{"compound": "aqueous [Ru(N2H4)(H2O)5]³⁺", "system": "octahedral, doublet, ligand bound by 1 amine N; ligand, in any protonation state: hydrazine", "method": "B3LYP-D4/C-PCM with 12 explicit outer waters", "avg. d(Ru–N_amine) [Å]": 2.087, "mean Ru–O(water) bond distance [Å]": 2.059, "number of hydrogen bonds accepted from the solute by outer-shell water molecules": 10, "n_HB accepted from outer-shell waters": 1}
{"compound": "[Ru(C2H8N2)2(H2O)2]³⁺ dissolved in water", "system": "octahedral, doublet, ligand bound by 4 amine N; ligand, in any protonation state: ethylenediamine", "method": "B3LYP-D4/C-PCM with 12 explicit outer waters", "avg. d(Ru–N_amine) [Å]": 2.104, "mean Ru–O(water) bond distance [Å]": 2.093, "number of hydrogen bonds accepted from the solute by outer-shell water molecules": 9, "n_HB accepted from outer-shell waters": 2}